Simulation summary

We ran HSE06 hybrid DFT on a single silicon vacancy near the boundary between SiO2 and (110) Si0.75Ge0.25 epitaxially strained to Si (z = 4.5 Å into Si0.75Ge0.25, with z = 0 at interface 2, site surrounded by 1 Ge and 3 Si nearest neighbours) (remark: one site in one model; a broken-symmetry spin state; this method missed its lab check) and found that its effective correlation energy U (charge 0) is 0.63 eV.
We ran r²SCAN+rVV10 on an O dangling bond (back-bonded to two Hf atoms) with added H near the amorphous HfO2/monolayer WSe2 interface (z = 1.4 Å into amorphous HfO2, with z = 0 at interface 2) (remark: one site in one model; a lower structure may be missing; not checked against measurements) and found that its binding energy (positive if bound) relative to a free H atom (Fermi level at the VBM of monolayer WSe2) is 3.95 eV, its binding energy (positive if bound) relative to a free H atom (Fermi level at mid-gap of monolayer WSe2) is 3.24 eV and its binding energy (positive if bound) relative to a free H atom (Fermi level at the CBM of monolayer WSe2) is 2.54 eV.